Computed values

Calculations on a Co(11-28) slab (space group P6_3/mmc) (unreconstructed, vicinal to (0001)) with r2SCAN+rVV10 on rescaled PBEsol geometries (remark: not checked against measurements) yield a γ_surf of 2.93 J m⁻². Experimentally, Co (phase not stated) has a mean surface energy of 2.282 J/m² (high temperature, printed temperature unit doubtful).
With harmonic transition-state theory on RPBE//rev-vdW-DF2, we obtain for the splitting of surface-bound Pt(CO) into one platinum adatom and adsorbed CO on the silicon-terminated (011) face of PtSi (unit-cell edges b < a < c) a log10(k1/s⁻¹), forward step, T = 200 °C of -6.7, a log10(k1/s⁻¹), forward step, T = 300 °C of -3.4, a log10(k1/s⁻¹), forward step, T = 400 °C of -1.0 and a log10 of the reverse rate constant in s⁻¹ at 300 °C, per site at unit coverages of 11.6.
With HSE06 ΔSCF on r2SCAN geometries, we obtain for a Zn atom (neighbours O at 1.95, 2.00, 2.04 and 2.10 Å; nearest metal Zn at 2.79 Å; 2.59 Å from the defect) at interstitial H (charge +1; as a hydroxyl; nearest metals Zn at 2.4 Å, Zn at 2.6 Å, Zn at 2.6 Å, Zn at 2.6 Å and Zn at 2.7 Å) in non-crystalline In-Zn oxide of metal composition In:Zn = 1:2 (remark: not checked against measurements; a learned potential made the glass; the structure isn't a minimum in HSE06; without the cell's charged background, about 0.2 eV higher per unit of positive charge) a Zn 2p binding energy relative to the average for zinc in the defect-free film of 0.46 eV.
Calculations on a Zn atom (bonded to 5 O; 2.72 Å from the defect) at interstitial H (charge +1; as a hydroxyl; nearest metals Zn at 2.2 Å, Ga at 2.3 Å, In at 2.4 Å, In at 2.6 Å and Zn at 2.7 Å) in amorphous InGaZnO4 with HSE06 on r2SCAN geometries (remark: such values missed their lab check; a learned potential made the glass) yield a ⁶⁷Zn C_Q of -3.9 MHz.
With LDA, we obtain for polar orthorhombic (Pca21) ZrO2 with Ca on 3.12% of the cation sites and compensating vacancies on 1.56% of the O sites ((001) film at +1% biaxial strain, one quasi-random Zr31CaO63 cell, single domain, axis 1 the long one and 3 along the polarization as counted from fluorite) (remark: not checked against measurements) an elastic tensor component C44 of 80 GPa, an elastic tensor component C55 of 79 GPa and an elastic tensor component C66 of 109 GPa.
With ωB97M-V//ωB97X-D3(BJ), we obtain for the reaction WHCl5⁺(g, rearranged) → WCl5⁺(g) + H(g) (remark: not checked against measurements) a ΔE of dissociation at 0 K of 2.73 eV.
With HSE06, we obtain for a carbon divacancy (V_C–V_C) in 3C-SiC (in its lowest form at each charge) (remark: not checked against measurements) a lowest eigenvalue of the elastic dipole tensor in charge state 0 (positive for lattice expansion) of -26.8 eV, a second-largest principal component of the elastic dipole tensor for charge state 0 (positive if the defect expands the lattice) of 3.4 eV and an elastic dipole tensor, max. principal value (q = 0, > 0 for expansion) of 12.6 eV.
Calculations on a Ga atom (bonded to 4 O at 1.76 to 1.94 Å; at the interface) in a stack of non-crystalline SiO2 on the (010) plane of beta-phase Ga2O3 with PBEsol ΔSCF on HSE06 geometries (remark: atoms' shifts narrowly missed their lab check; one small model of the interface) yield a Ga 2p core-level shift relative to the mean binding energy inside the β-Ga2O3 of 0.66 eV, an initial-state part of the Ga 2p shift (relative to the mean line inside the β-Ga2O3) of 0.48 eV and a final-state (screening) part of the Ga 2p shift (relative to the mean line inside the β-Ga2O3) of 0.18 eV.
Calculations on N at an interstitial site (N_i) in cubic diamond (C) (in the lowest form on its migration path) with r2SCAN (remark: this method missed its lab check) yield a defect relaxation volume for q = 0 of 10.1 Å^3.
With ωB97M-V//PBE0-D3(BJ), we obtain for the gas-phase reaction AsCl3 + NH3 → AsCl2(NH2) + HCl (remark: not checked against measurements; the barrier from the reactants' complex may be much higher) a one-step enthalpic barrier at 298 K, measured from the isolated reactants of 33.4 kJ mol⁻¹, a one-step free-energy barrier at T = 298 K and p = 1 bar, measured from the isolated reactants of 75 kJ mol⁻¹, a one-step free-energy barrier at T = 500 K and p = 1 bar, measured from the isolated reactants of 104 kJ mol⁻¹ and a one-step free-energy barrier at T = 700 K and p = 1 bar, measured from the isolated reactants of 133 kJ mol⁻¹.
Calculations on 1.3×10²¹ cm⁻³ In-doped SiC (polytype 4H, P63mc, C-site dopant fraction 2.78%) (periodic array of neutral dopants, site beside 4 Si (hexagonal), at the undoped r2SCAN lattice, site symmetry 3m, no spin-orbit coupling) with LAK on r2SCAN geometries (remark: not checked against measurements; another form is close in energy, and other methods may prefer it) yield a computed mean energy of the lowest minority-spin impurity band in the gap (above the valence band edge) of 1.38 eV, a computed bottom of the lowest minority-spin impurity band in the gap (above the valence band edge) of 1.26 eV, a computed top of the lowest minority-spin impurity band in the gap (above the valence band edge) of 1.44 eV, an occupancy of the lowest minority-spin impurity band in the band gap of 100 %, a share on In of the lowest minority-spin impurity band in the gap of 32 % and a percentage of the lowest-energy minority-spin dopant-induced gap band residing on atoms next to indium of 27 %.
Calculations on the gas-phase reaction ZnF2 → ZnF + F with CCSD(T)//PBE0-D3(BJ) yield a DH_298 (bond dissociation enthalpy) of 506.2 kJ mol⁻¹.
With r2SCAN+rVV10, we obtain for an 8-layer stack of MoSe2 in AbA BcB CaC AbA BcB CaC AbA BcB stacking (sites lettered from the bottom, anions in capitals) (remark: not checked against measurements) a difference in mean electrostatic potential at the atomic sites (layer 5 minus layer 4, counted from the bottom) of -50.0 mV, an interlayer charge transfer (electrons moving from layer 4 up to layer 5) of 1.52 ×10¹² cm⁻², a difference in mean electrostatic potential at the atomic sites (layer 6 minus layer 5, counted from the bottom) of -50.0 mV, an interlayer charge transfer (electrons moving from layer 5 up to layer 6) of 1.52 ×10¹² cm⁻², a difference in mean electrostatic potential at the atomic sites (layer 7 minus layer 6, counted from the bottom) of -50.0 mV and an interlayer charge transfer (electrons moving from layer 6 up to layer 7) of 1.51 ×10¹² cm⁻².
Calculations on the transition state of the gas-phase silylation SiH3N(CH3)2 + SiHCl3 → CH3N(CH3)SiH2SiCl3 + H2 (singlet path) with ωB97X-D3(BJ) yield a Si-H distance (shorter breaking bond) of 1.70 Å, a Si-H Mayer bond order (shorter breaking bond) of 0.47, a Si-H distance (longer breaking bond) of 1.85 Å, a Si-H Mayer bond order (longer breaking bond) of 0.33, a Si–Si bond-forming distance of 2.54 Å and a Mayer BO (Si-Si, forming) of 0.61.
With r2SCAN-D4/SMD//B3LYP-D4, we obtain for the aqueous cleavage of the Si-Si bond of Si(SiH3)(OH)2-SiH3 (a cluster model of silicon) by H3PO4 (3 further explicit waters, etchant at 1 mol/L, direct path with no adduct) (remark: this method missed its lab check) a ΔG of the reactant complex vs. separated reactants (25 °C) of 7.7 kJ mol⁻¹, a ΔG(separated reactants → TS, 25 °C) for concerted Si–O formation, Si–Si cleavage and 3 H transfers of 86.2 kJ mol⁻¹ and a relative Gibbs energy of the post-reaction complex (25 °C, separated reactants as zero) of -93.4 kJ mol⁻¹.
With r2SCAN-D4//ωB97X-D3(BJ), we obtain for gaseous SeMe2 (name: dimethylselenium) (remark: not checked against measurements) an IE_ad of 8.13 eV.